BOV3 in Cmcm, No. 63 was studied in r2SCAN, where its highest magnetic moment on any atom equals 1.52 μ_B, its saturation magnetisation μ_0M_s equals 0.00 T, its modulus of the electron spin polarization P(E_F) equals 0.00 % and its energy of the lowest non-ferromagnetic order relative to the ferromagnetic state equals -122 meV per magnetic atom.

Co2Fe3Ga3 in R3m, No. 160 was studied in r2SCAN, where its formation energy per atom equals -0.1 eV/atom.

TiNb2Fe2Co2Zn in P-4m2 (double counting: fixed, bands: pbesol, kelvin: 600) was studied in PBEsol+DMFT at 600 K with a fixed double counting, paramagnetic, where its PM-state E_gap (DMFT) equals 0.0 eV, its mass enhancement m*/m from DFT+DMFT equals 1.72, its γ_DMFT per f.u. equals 41.8 mJ/(mol K²), its largest long-lived local moment along one axis in paramagnetic DMFT equals 0.49 μ_B and its largest instantaneous local magnetic moment along one axis from DMFT equals 1.78 μ_B.

Fe4Ge2Si4Y3 in Cmmm, No. 65 was studied in r2SCAN, where its bulk modulus B equals 101 GPa.

MnPdPt in Pnma, No. 62 was studied in r2SCAN, where its bulk modulus B equals 179 GPa.

Al4SiW2 in C2/m, No. 12 was studied in r2SCAN, where its density equals 8.22 g cm⁻³, its cohesive energy equals 5.19 eV/atom and its electronic DOS g(E_F) equals 0.01 per eV per atom.

Si3SrW5 in Imma, No. 74 was studied in r2SCAN, where its density equals 11.24 g cm⁻³, its formation energy with respect to competing phases equals 81 meV atom⁻¹, its cohesive energy equals 6.33 eV/atom and its electronic DOS g(E_F) equals 0.45 per eV per atom.

O6TeTl2 in P321, No. 150 was studied in r2SCAN+rVV10, where its volume equals 13 Å3/atom.

Within r2SCAN+rVV10, Bi2SeSi2 in R-3m, No. 166 is found to have a density of 6.95 g cm⁻³, a formation energy with respect to competing phases of 344 meV atom⁻¹, a cohesive energy of 3.30 eV/atom and an electronic DOS g(E_F) of 0.42 per eV per atom.

F6HNaTi in P-1, No. 2 was studied in derived from DFT (r2SCAN), where its r²SCAN bandgap before the G₀W₀ correction equals 4.97 eV.

Within r2SCAN+U, F4PtTi in Pmma, No. 51 is found to have a highest magnetic moment on any atom of 0.59 μ_B, a saturation magnetisation μ_0M_s of 0.07 T, a modulus of the electron spin polarization P(E_F) of 86 % and an energy of the lowest non-ferromagnetic order relative to the ferromagnetic state of 6 meV per magnetic atom.

Co2RuY2 in C2/c, No. 15 was studied in r2SCAN, where its magnetization M equals 0.0 Bohr magnetons per atom.

Measurements on AsIn (F-43m) find a formation enthalpy of -58.6 kJ/mol, or -0.304 eV/atom (298 K). Within r2SCAN+rVV10, zinc-blende AsIn is found to have a formation energy per atom of -0.4 eV/atom.

Within r2SCAN, HfIrO6Pt in Pmn21, No. 31 is found to have a highest magnetic moment on any atom of 0.25 μ_B, a saturation magnetisation μ_0M_s of 0.00 T, a modulus of the electron spin polarization P(E_F) of 0.00 % and an energy of the lowest non-ferromagnetic order relative to the ferromagnetic state of -7 meV per magnetic atom.

Within r2SCAN, Cr3Ni3C in Fd-3m is found to have a highest magnetic moment on any atom of 2.16 μ_B, a saturation magnetisation μ_0M_s of 0.00 T, a modulus of the electron spin polarization P(E_F) of 0.00 % and an energy of the lowest non-ferromagnetic order relative to the ferromagnetic state of -85 meV per magnetic atom.

Measurements on Lu2O3 (bcc, Ia-3) find a density of 9.42 g/cm³. Measurements on Lu2O3 (cubic, Ia-3) find a band gap of 5.8 eV. Within HSE06, Lu2O3 in R-3c, No. 167 (ISPIN = 1) is found to have a computed smallest valence-to-conduction band separation at the same k-point of 5.86 eV and a density of 9.63 g cm⁻³.

O4SiSn2 in P-1, No. 2 was studied in r2SCAN+rVV10, where its magnetization M equals 0.0 Bohr magnetons per atom.

Within r2SCAN, MgO5Ru2 in P21/c, No. 14 is found to have a density of 6.23 g cm⁻³, a cohesive energy of 5.12 eV/atom and an electronic DOS g(E_F) of 0.289 per eV per atom.

Within r2SCAN, CuN4NbSr3 in P-1, No. 2 (ISPIN = 1) is found to have a formation energy per atom of -1.0 eV/atom.

Within r2SCAN+rVV10, CoSe2Zn in P-4m2, No. 115 is found to have a formation energy per atom of -0.5 eV/atom.

Within SCAN, BaCs4I6 in R-3c, No. 167 is found to have a computed energy band gap of 4.4 eV.

Within r2SCAN, Fe8CoRuRh6 in Pm-3m is found to have a shear modulus of elasticity of 101 GPa and an elastic modulus of 261 GPa.

Within r2SCAN, Fe4PdRh3 in P4/nmm, No. 129 is found to have a volume of 13 Å3/atom.

Within r2SCAN, a (1 0 4)-oriented AlCo3NiSi3 surface in P21, No. 4 (ISPIN = 1) is found to have an E_surf of 2.1 J/m².

Within r2SCAN+rVV10, GaSe in P42/ncm, No. 138 is found to have a magnetization M of 0.0 Bohr magnetons per atom.

Within r2SCAN, C5Mn4V3 in P-3m1, No. 164 is found to have a density of 6.21 g cm⁻³, a formation energy with respect to competing phases of 53 meV atom⁻¹, a cohesive energy of 5.71 eV/atom and an electronic DOS g(E_F) of 0.42 per eV per atom.

Within r2SCAN+rVV10, FeTa2Te6 in C2/m is found to have a highest magnetic moment on any atom of 2.74 μ_B, a saturation magnetisation μ_0M_s of 0.00 T, a modulus of the electron spin polarization P(E_F) of 0.00 % and an energy of the lowest non-ferromagnetic order relative to the ferromagnetic state of -9.6 meV per magnetic atom.

Within r2SCAN+rVV10, BiGeS4 in P-3, No. 147 is found to have a density of 4.84 g cm⁻³, a formation energy with respect to competing phases of 84 meV atom⁻¹ and a cohesive energy of 3.46 eV/atom.

NSbSc in P3m1, No. 156 was studied in r2SCAN+rVV10, where its density equals 5.88 g cm⁻³, its formation energy with respect to competing phases equals 522 meV atom⁻¹, its cohesive energy equals 4.92 eV/atom and its electronic DOS g(E_F) equals 0.23 per eV per atom.

Within r2SCAN, BaN2 in I4/mmm is found to have a density of 4.90 g cm⁻³, a cohesive energy of 4.55 eV/atom and an electronic DOS g(E_F) of 0.086 per eV per atom.

Within r2SCAN+rVV10, O2Si in P2, No. 3 is found to have a magnetization M of 0.0 Bohr magnetons per atom.

Al2Fe2GeMgO12V2 in R3, No. 146 was studied in r2SCAN+U, where its bulk modulus B equals 214 GPa.